First-principles data

K5V10O27F [Pm], gap: HSE06, wavelength: 589, thickness: 500 by r²SCAN with independent particles and HSE06's gap, where absorption reaches 1 per μm -> photon energy at which the absorption coefficient reaches 1 μm⁻¹ 3.49 eV
Chevrel-phase ThMo6S8, gap: G0W0, wavelength: 589, thickness: 100 by r²SCAN with independent particles and G0W0's gap, where absorption reaches 1 per μm (remark: by direct transitions alone, 0.21 eV above the indirect gap) -> photon energy at which the absorption coefficient reaches 1 μm⁻¹ 1.33 eV
Mg2AuAlO4 [P2/m] by r²SCAN with independent particles and HSE06's gap, where absorption reaches 1 per μm (remark: by direct transitions alone, 0.76 eV above the indirect gap) -> photon energy at which the absorption coefficient reaches 1 μm⁻¹ 2.93 eV
calcium iron osmium oxide (Ca2FeOsO6) [P21], gap: own, wavelength: 589, thickness: 50 by r²SCAN+U with independent particles and r²SCAN+U's gap, where absorption reaches 1 per μm (remark: by direct transitions alone, 0.09 eV above the indirect gap) -> photon energy at which the absorption coefficient reaches 1 μm⁻¹ 1.31 eV
titanium pyrophosphate [Pc], gap: HSE06, wavelength: 589, thickness: 500 by r²SCAN+rVV10 with independent particles and HSE06's gap, where absorption reaches 1 per μm -> photon energy at which the absorption coefficient reaches 1 μm⁻¹ 5.60 eV
barium yttrium zirconium telluride (BaY2ZrTe6) [P-31m] by an independent-particle absorption spectrum (r²SCAN, shifted to HSE06's gap) (remark: by direct transitions alone, 0.40 eV above the indirect gap) -> photon energy at which the absorption coefficient reaches 1 μm⁻¹ 1.64 eV
Cr2O4F [C2/c], gap: HSE06, wavelength: 193, thickness: 500 by r²SCAN with independent particles and HSE06's gap, where absorption reaches 1 per μm -> photon energy at which the absorption coefficient reaches 1 μm⁻¹ 3.10 eV
Cd2AsI [P3m1] by r²SCAN+rVV10 with independent particles and HSE06's gap, where absorption reaches 1 per μm -> photon energy at which the absorption coefficient reaches 1 μm⁻¹ 0.55 eV
SrLaTiMoO6 [Pc] by r²SCAN+U with independent particles and r²SCAN+U's gap, where absorption reaches 1 per μm (remark: by direct transitions alone, 0.50 eV above the indirect gap) -> photon energy at which the absorption coefficient reaches 1 μm⁻¹ 2.28 eV
lutetium bismuth oxide (LuBi3O6) [Ia-3] by r²SCAN with independent particles and HSE06's gap, where absorption reaches 1 per μm (remark: by direct transitions alone, 0.07 eV above the indirect gap) -> photon energy at which the absorption coefficient reaches 1 μm⁻¹ 3.59 eV
titanium niobium oxide (TiNb3O6) [P6322] by r²SCAN+U with independent particles and r²SCAN+U's gap, where absorption reaches 1 per μm (remark: by direct transitions alone, 0.06 eV above the indirect gap) -> photon energy at which the absorption coefficient reaches 1 μm⁻¹ 0.73 eV
SmCuO3 [Pnma] by r²SCAN+U with independent particles and r²SCAN+U's gap, where absorption reaches 1 per μm -> photon energy at which the absorption coefficient reaches 1 μm⁻¹ 0.74 eV
lithium metaborate [C2/m], gap: HSE06, wavelength: 589, thickness: 500 by r²SCAN with independent particles and HSE06's gap, where absorption reaches 1 per μm (remark: by direct transitions alone, 0.65 eV above the indirect gap) -> photon energy at which the absorption coefficient reaches 1 μm⁻¹ 7.52 eV
MoI3 [Pmmn] by r²SCAN+rVV10 with independent particles and HSE06's gap, where absorption reaches 1 per μm (remark: by direct transitions alone, 0.16 eV above the indirect gap) -> photon energy at which the absorption coefficient reaches 1 μm⁻¹ 2.69 eV
AuSi2P3 [Cmc21], gap: own, wavelength: 1310, thickness: 500 by r²SCAN with independent particles and HSEsol's gap, where absorption reaches 1 per μm (remark: by direct transitions alone, 0.33 eV above the indirect gap) -> photon energy at which the absorption coefficient reaches 1 μm⁻¹ 1.73 eV
calcium yttrium iron oxide (CaYFeO4) [Cmc21], gap: G0W0, wavelength: 193, thickness: 500 by r²SCAN+U with independent particles and G0W0's gap, where absorption reaches 1 per μm -> photon energy at which the absorption coefficient reaches 1 μm⁻¹ 2.96 eV
Ga8Ge2As8H9Cl8F [P3m1] by r²SCAN with independent particles and HSE06's gap, where absorption reaches 1 per μm -> photon energy at which the absorption coefficient reaches 1 μm⁻¹ 1.61 eV
gallium aluminum antimonide (GaAlSb2) [I-42d] by r²SCAN+rVV10 with independent particles and G0W0's gap, where absorption reaches 1 per μm (remark: by direct transitions alone, 0.18 eV above the indirect gap) -> photon energy at which the absorption coefficient reaches 1 μm⁻¹ 1.74 eV
gadolinium nickelate [Pnma], gap: HSE06, wavelength: 633, thickness: 200 by r²SCAN+U with independent particles and HSE06's gap, where absorption reaches 1 per μm (remark: by direct transitions alone, 0.30 eV above the indirect gap) -> photon energy at which the absorption coefficient reaches 1 μm⁻¹ 1.20 eV
B1 magnesium selenide by r²SCAN with independent particles and HSE06's gap, where absorption reaches 1 per μm (remark: by direct transitions alone, 0.90 eV above the indirect gap) -> photon energy at which the absorption coefficient reaches 1 μm⁻¹ 3.55 eV
HgZn5Si6As12 [I-4], gap: own, wavelength: 800, thickness: 500 by r²SCAN with independent particles and r²SCANh's gap, where absorption reaches 1 per μm -> photon energy at which the absorption coefficient reaches 1 μm⁻¹ 2.03 eV
GaGeSe [R-3m] by r²SCAN+D4 with independent particles and HSE06's gap, where absorption reaches 1 per μm -> photon energy at which the absorption coefficient reaches 1 μm⁻¹ 1.12 eV
Hg2NbSbO6 [C2] by r²SCAN with independent particles and HSE06's gap, where absorption reaches 1 per μm -> photon energy at which the absorption coefficient reaches 1 μm⁻¹ 3.31 eV
monoclinic vanadium sesquioxide by r²SCAN+U with independent particles and r²SCAN+U's gap, where absorption reaches 1 per μm (remark: by direct transitions alone, 0.10 eV above the indirect gap) -> photon energy at which the absorption coefficient reaches 1 μm⁻¹ 0.87 eV